According to r2SCAN, ScCoC2 (P4/nmm) has a highest phonon energy of 150 meV.
According to r2SCAN+SOC, Cs2HgPdCl6 (I4/mmm) (remark: The undoped crystal's own electrons and holes change the coefficient by 10 μV/K or more up to 10¹⁸ per cm³ at 900 K, and the second set's often at heavier doping and lower temperature too. Those values hang on the gap, and on giving electrons and holes the same relaxation time. r2SCAN usually makes a gap too narrow. HSE06 gives these bands a gap of 2.15 eV) has a undoped Seebeck coefficient (600 K) of -71 μV/K and a undoped Seebeck coefficient (900 K) of -1 μV/K.
At the HSE06+SOC level, holes in BaSrCu2S2F2 (P4mm) shows a Seebeck coefficient at 300 K (doping 1e+18 per cm³) of 642 μV/K, a Seebeck coefficient at 300 K (doping 1e+19 per cm³) of 444 μV/K, a Seebeck coefficient at 300 K (doping 1e+20 per cm³) of 246 μV/K and a Seebeck coefficient at 300 K (doping 1e+21 per cm³) of 64 μV/K.
According to r2SCAN+SOC, BeP2 (P41212) has a undoped carriers of each sign (900 K) of 1.5e+16 per cm³.
At the HSE06+SOC level, holes in Na2Ti3O7-type Li2Ti3O7 (remark: The holes are so heavy that they may hop rather than move in bands, which the calculation assumes) shows a Seebeck coefficient at 900 K (doping 1e+18 per cm³) of 864 μV/K, a Seebeck coefficient at 900 K (doping 1e+19 per cm³) of 666 μV/K, a Seebeck coefficient at 900 K (doping 1e+20 per cm³) of 467 μV/K and a Seebeck coefficient at 900 K (doping 1e+21 per cm³) of 270 μV/K.
At the HSE06+SOC level, holes in AgAlTe2 (I-42d) shows a Seebeck coefficient at 300 K (doping 1e+18 per cm³) of 408 μV/K, a Seebeck coefficient at 300 K (doping 1e+19 per cm³) of 226 μV/K, a Seebeck coefficient at 300 K (doping 1e+20 per cm³) of 107 μV/K and a Seebeck coefficient at 300 K (doping 1e+21 per cm³) of 40 μV/K.
According to HSE06+SOC, HfPtSi (Pnma) has a undoped conductivity over relaxation time (300 K) of 17 ×10¹⁸ per Ω m s, a undoped conductivity over relaxation time (600 K) of 22 ×10¹⁸ per Ω m s and a undoped conductivity over relaxation time (900 K) of 28 ×10¹⁸ per Ω m s.
According to r2SCAN, Cu2MgO3 (Pmmn) (at 600 K) has a lattice thermal conductivity of 8.0 W/(m K), an isotopically pure lattice thermal conductivity of 8.1 W/(m K), a lattice thermal conductivity in 100 nm grains of 5.0 W/(m K), a lattice thermal diffusivity of 2.0 mm²/s, an isochoric heat capacity of 3.91 MJ/(m³ K) and a heat capacity weighted anharmonic linewidth percent of frequency of 3.9.
According to r2SCAN+rVV10, Mg2HgZn2Se5 (I-4m2) has a vibrational free energy (50 K) of 28 meV/atom, a vibrational free energy (100 K) of 23 meV/atom, a vibrational free energy (200 K) of 0.0 meV/atom, a vibrational free energy (298 K) of -34 meV/atom, a vibrational free energy (600 K) of -180 meV/atom and a vibrational free energy (1000 K) of -433 meV/atom.
According to HSE06+SOC, PbHfS3 (Pnma) has a undoped carriers of each sign (900 K) of 6.3e+14 per cm³.
According to PBEsol+SOC, HfZrC2 (R-3m) has a superconducting temperature at other mu star (0.10) of 0.00 K and a superconducting temperature at other mu star (0.16) of 0.00 K.
At the HSE06+SOC level, BPSe4 (I-4) shows a undoped carriers of each sign (900 K) of 3.3e+14 per cm³.